DFT results

| Crystal | Symmetry | Method | Result | lab value |
|---|---|---|---|---|
| Na2TaH6 | P-62m, No. 189 | r²SCAN | mass density 4.62 g/cc; energy relative to the most stable decomposition products -16 meV per atom; cohesive energy E_c 2.91 eV atom⁻¹; density of states at the Fermi level 0.26 per eV per atom | - |
| BeAl2TiO6 | Pnma, No. 62 | r²SCAN | mass density 3.91 g/cc; energy relative to the most stable decomposition products -6 meV per atom; cohesive energy E_c 6.54 eV atom⁻¹ | - |
| ZnB4P4 | R-3m, No. 166 | r²SCAN | mass density 3.37 g/cc; cohesive energy E_c 4.71 eV atom⁻¹; density of states at the Fermi level 0.184 per eV per atom | - |
| GeTe | P63mc | r²SCAN+rVV10 | mass density 5.93 g/cc; energy relative to the most stable decomposition products 48 meV per atom; cohesive energy E_c 3.30 eV atom⁻¹ | GeTe (R3m): density 6.19 g/cm³ (298 K), cohesive energy 589 kJ/mol (heats of formation) |
| SnGeTeSe | R3m | r²SCAN+rVV10 | mass density 5.99 g/cc; energy relative to the most stable decomposition products 46 meV per atom; cohesive energy E_c 3.39 eV atom⁻¹ | - |
| Li7I6Br | R3, No. 146 | r²SCAN | mass density 3.33 g/cc; energy relative to the most stable decomposition products 4 meV per atom; cohesive energy E_c 2.86 eV atom⁻¹ | - |
| HfSiTe | P4/nmm | r²SCAN+D4 | mass density 8.24 g/cc; energy relative to the most stable decomposition products -19 meV per atom; density of states at the Fermi level 0.21 per eV per atom | density 8.47 g/cm³ (calculated from lattice parameters) |
| CrO2 | Pbcn, No. 60 | r²SCAN | mass density 5.00 g/cc; energy relative to the most stable decomposition products 36 meV per atom; cohesive energy E_c 5.21 eV atom⁻¹; density of states at the Fermi level 0.22 per eV per atom | CrO2 (P42/mnm): cohesive energy 5.16 eV per atom; CrO2 (tetragonal, P42/mnm): density 4.89 g/cm³ (298 K) |
| Ni(BrO3)2 | P21/c | r²SCAN+U | mass density 4.16 g/cc; energy relative to the most stable decomposition products 78 meV per atom | - |
| Zr3B2N2 | P-6m2, No. 187 | r²SCAN | mass density 6.79 g/cc; energy relative to the most stable decomposition products 50 meV per atom; cohesive energy E_c 7.10 eV atom⁻¹; density of states at the Fermi level 0.19 per eV per atom | - |
| BeSeO4 | C2221 | r²SCAN+rVV10 | mass density 3.53 g/cc; energy relative to the most stable decomposition products 6 meV per atom; cohesive energy E_c 4.46 eV atom⁻¹ | - |
| BePd2S3 | I-4m2 | r²SCAN | mass density 5.06 g/cc; energy relative to the most stable decomposition products 11 meV per atom; cohesive energy E_c 4.17 eV atom⁻¹ | - |